RbAlSiO$_{4}$ (#173), neutral rubidium vacancy defect ($\mathrm{Vac_{Rb}}$), 42-atom cell, from the pure elements by GGA-PBEsol (remark: doubtful: it includes the strain energy of another functional's geometry) → E$_{form}$ 4.9 eV
Li2TaNbO6 (R3), neutral Nb vacancy, 40-atom cell, from the pure elements by SevenNet-l3i5 (machine-learned potential) → E$_{form}$ 16.4 eV
MoReS$_{2}$Te$_{2}$ (#44), neutral tellurium vacancy defect ($\mathrm{Vac_{Te}}$) (next to 1 Mo and 2 Re), 24-atom cell, from the pure elements by PET-OMat-S (machine-learned potential) → E$_{form}$ 2.6 eV
ordered Zr$_{0.5}$Ti$_{0.5}$Si (#26), neutral zirconium vacancy defect ($\mathrm{Vac_{Zr}}$), 32-atom cell, from the pure elements by GGA-PBE (remark: doubtful: it includes the strain energy of another functional's geometry) → E$_{form}$ 3.4 eV